Compound & Space group & System & Theory & Remark & Result \\
\hline
Im-3m V(100) on P-6m2 WC(10-10), fit 2 & - & - & r2SCAN+rVV10 & - & ideal work of separation (W_sep) 6.15 J/m²; shortest interatomic distance across the interface 2.09 Å; contact potential -1.29 eV \\
C2/c Bi2Se3O10(11-1) on Fm-3m MgO(100) & - & - & r2SCAN+rVV10 & - & ideal work of separation (W_sep) 0.560 J/m²; shortest interatomic distance across the interface 2.04 Å; interface dipole barrier 0.585 eV \\
F-43m ZnSe (110)/P4₂/mnm SnO₂ (100) interface & - & - & r2SCAN+rVV10 with HSE06 band edges & - & VBO (ZnSe − SnO₂) 2.65 eV; CBO (ZnSe − SnO₂) 2.14 eV \\
Ni₂Si/InGaAs₂ (110) stack & - & - & r2SCAN with HSE06 band edges & this method failed a lab check: a barrier's change between two contacts on one III–V crystal; this method failed a lab check: a barrier's change between two nitrides or other such compounds on Si or Ge & barrier height Φ_Bn -0.187 eV; barrier height Φ_Bp 0.706 eV \\
Aea2 Si₂CN₄ (100) grown on P4₂/mnm GeO₂ (100) & - & - & r2SCAN+rVV10 & - & ideal work of separation (W_sep) 1.55 J/m²; shortest interatomic distance across the interface 1.66 Å; interface dipole barrier -0.0308 eV \\
Cmcm TiSi₂ (021) grown on Pbca ZnAs (100) & - & - & r2SCAN+rVV10 & this method failed a lab check: work of separation & ideal work of separation (W_sep) 1.21 J/m² \\
I4/mcm Ta₂Ni (211) grown on I4/mmm Y₂BiO₂ (001) & - & - & r2SCAN+rVV10 & - & ideal work of separation (W_sep) 2.88 J/m²; shortest interatomic distance across the interface 2.62 Å; contact potential -0.243 eV \\
FeNi₄Zn₃ & P4/mmm, tetragonal & (104) face & r2SCAN & - & surface formation energy 1.77 J/m² \\